Calculated properties

| formula | case | functional | remark | total QTAIM charge of the gas-derived atoms at the transition state [e] | combined Bader charge of the atoms originally in the gas phase, with the products still adsorbed [e] |
|---|---|---|---|---|---|
| α-cristobalite SiO2(101) with 4.9 F per nm² | etch step (*O)2SiF2 + HF(g) → (*O)SiF3 + *OH (HF breaking the Si-O back bond; once the site has reacted with 1 HF), 1.63 nm² cell | r²SCAN+rVV10 | charges from the smooth valence density | -0.09 | -0.15 |